DFT results

Formula; Symmetry; Functional; Result
Sn₂NiTe₂F₂; P4̄m2; DFT (r2SCAN); "unscreened plasma energy of free electrons 3.63 eV; least unscreened plasma energy over polarisations 0.43 eV; lowest plasmon 1.34 eV; width of clear window above plasmon 0.00 eV; sunlight absorbed by an opaque piece 55 %; daylight through a 10 nm film 36 %"
BaMg₂Pt₂ intermetallic; I4/mmm; DFT (r2SCAN); "unscreened plasma energy of free electrons 4.38 eV; least unscreened plasma energy over polarisations 3.77 eV; lowest plasmon 6.60 eV; sunlight absorbed by an opaque piece 43 %; daylight through a 10 nm film 36 %; width of hyperbolic range 0.00 eV"
Ba₅Ga₂Ge (barium gallium germanide); I4/mcm; DFT (r2SCAN); "plasma frequency 1.76 eV; rms Fermi velocity 3.15 ×10⁵ m/s; resistivity times mean free path 54.1 ×10⁻¹⁶ Ω m²; lowest plasma frequency 1.11 eV; highest plasma frequency 2.01 eV; resistivity times mean free path along best axis 42.5 ×10⁻¹⁶ Ω m²"
Cs8Au3HBr4; R-3m; r2SCAN+rVV10; volume 45.1 Å³ per atom
YCoNi₂Ga₄ intermetallic; R3̄m; DFT (r2SCAN); "field gradient Vzz (Y) 2.37 ×10²¹ V/m²; field gradient's asymmetry (Y) 0.02; field gradient Vzz (Co) 0.40 ×10²¹ V/m²; field gradient's asymmetry (Co) 0.89; quadrupole coupling size (Co) 4.10 MHz; highest NQR line (Co) 0.804 MHz"
La₃Ni₂Zn₂ intermetallic; C2/m; DFT (r2SCAN); formation energy -0.32 eV per atom
CaNi4GeP2; P4/mmm; DFT (r2SCAN); "quadrupole coupling size (Ni) 7.32 MHz; highest NQR line (Ni) 3.81 MHz; field gradient Vzz (Ge) 2.32 ×10²¹ V/m²; field gradient's asymmetry (Ge) 0.00; quadrupole coupling size (Ge) 11.0 MHz; highest NQR line (Ge) 1.83 MHz"
NaGaSeS; Cc; r2SCAN+rVV10; "hole mass (at 5° from the normal to the ab plane) 0.43 m_e; hole mass (along b) 0.98 m_e; hole mass (at 5° from a) 1.4 m_e"
EuAgBi; P63/mmc; r2SCAN+rVV10; "plasma frequency 1.62 eV; rms Fermi velocity 4.27 ×10⁵ m/s; resistivity times mean free path 87.6 ×10⁻¹⁶ Ω m²; lowest plasma frequency 1.15 eV; highest plasma frequency 1.81 eV; resistivity times mean free path along best axis 75.9 ×10⁻¹⁶ Ω m²"
BiLa₄PTe₂; P2/m; r2SCAN+rVV10; resistivity times mean free path along worst axis 31.6 ×10⁻¹⁶ Ω m²
DyV₆Sn₆ intermetallic; P6/mmm; DFT (r2SCAN); "elastic constant (C11) 253 GPa; elastic constant (C12) 74.7 GPa; elastic constant (C13) 59.9 GPa; elastic constant (C33) 269 GPa; elastic constant (C44) 80.6 GPa"
Sr₂PtIn₆ intermetallic; P3̄m1; DFT (r2SCAN); states at Fermi level with spin-orbit coupling 0.46 per eV per atom